DFT results

With GGA-PBEsol, we obtain for orthorhombic AcLuS3 (Pnma) a volume of 24.6 Å³ per atom.

Calculations on hexagonal Cu3S2 (P6_3/mmc) with r²SCAN yield a formation energy of -0.21 eV per atom.

Calculations on orthorhombic YSiH (Cmcm) with GGA-PBEsol yield a resistivity at 300 K of a square wire 8 nm wide of 31.5 μΩ cm.

Calculations on tetragonal Ga2ZnTe4 (P-42m) with the Wannier-Mott model (on r²SCAN's masses and permittivity) yield a radius of the exciton by the Wannier-Mott model of 50.4 Å and a binding energy of the exciton by the Wannier-Mott model of 0.016 eV.

With r²SCAN, we obtain for cubic PtTiSb (F-43m) a width of the hyperbolic range of photon energy of 0.00 eV, a contrast of the reflectance between polarisations at 633 nm of 0 points and a ratio of the second-greatest to the greatest of the three principal plasma energies of 1.

With r²SCAN+rVV10, we obtain for CsBSe2 (P-6) a volume of 39.4 Å³ per atom.

Calculations on rhombohedral AgLuSe2 (R-3m) with a calculation of effective masses (r²SCAN on HSE06's structure, without spin-orbit coupling) yield a hole mass in the lightest direction of 0.33 mₑ, a hole mass in the heaviest direction of 0.69 mₑ, a holes' distance to the next band at their edge of 0.00 eV, an electrons' least distance to the next band, among the states near their edge of 0.44 eV and a holes' least distance to the next band, among the states near their edge of 0.00 eV.

Calculations on scheelite-type WBaO4 (I4_1/a) with HSE yield a formation energy of -2.69 eV per atom. When WBaO4 (I41/a) is measured, the formation enthalpy is -402 kcal/mol (298 K).

Calculations on MgIn2Te4 (I-4) with rev-vdW-DF2 yield a net magnetic moment of 0.00 μB per atom.

With r²SCAN, we obtain for triclinic Sc3LuCs4O8 (P1) a formation energy of -2.90 eV per atom.

Calculations on orthorhombic PdCs2As2 (Cmcm) with HSE yield a calculated band gap of 0.00 eV.

With r²SCAN, we obtain for BaThO3 (Pnma) an electronic permittivity of 4.00, a lowest optical vibration at Γ of 65 cm⁻¹, a highest vibration at Γ, with the longitudinal shift of 684 cm⁻¹ and a mean frequency of the polar vibrations of 128 cm⁻¹.

With GGA-PBEsol, we obtain for cubic Ga2RuLi (Fm-3m) a net magnetic moment of 0.00 μB per atom.

With r²SCAN, we obtain for fluoroperovskite CaTlF3 a net magnetic moment of 0.00 μB per atom.

Calculations on monoclinic NbO4Cl (C2) with r²SCAN+rVV10 yield a lowest optical vibration of 42 cm⁻¹, a highest vibration at Γ, with the longitudinal shift of 886 cm⁻¹, a total width of the hyperbolic ranges of 694 cm⁻¹ and a lowest polar vibration of 42 cm⁻¹.

Calculations on hexagonal AlV4GeC2 (P-6m2) with phonons alone in PBEsol, at 300 K yield a mean free path of electrons at 300 K of 8.8 nm.

Calculations on hexagonal Au3K3Cs (P6_3/m) with r²SCAN, for the best-conducting or the mean polarisation (remark: above a zero of ε1 at 0.57 eV that is too damped to count) yield an energy of the lowest plasmon for the best-conducting or the mean polarisation of 5.03 eV.

Calculations on monoclinic BaScO3H (Pm) with r²SCAN yield a net magnetic moment of 0.00 μB per atom.

With r²SCAN, we obtain for tetragonal OsWTi (I4mm) a formation energy of -0.28 eV per atom.

Calculations on cubic TaK4Se4F (P-43m) with r²SCAN with independent particles and HSE06's gap, at 589 nm yield a birefringence at 589 nm, if that lies below the direct gap of 0.000 and a refractive index at 589 nm, if that lies below the direct gap of 2.07.

With r²SCAN+rVV10, we obtain for monoclinic RbSO2F (P2_1/m) a formation energy of -1.95 eV per atom.

Calculations on orthorhombic HgAu2As2 (Cmcm) with HSE yield a calculated band gap of 0.36 eV.

With HSE, we obtain for orthorhombic PbCsI3 (Cmcm) a calculated band gap of 2.98 eV.

Calculations on (HF)3(NF3) (R-3) with r²SCAN+D4 yield a formation energy of -1.20 eV per atom.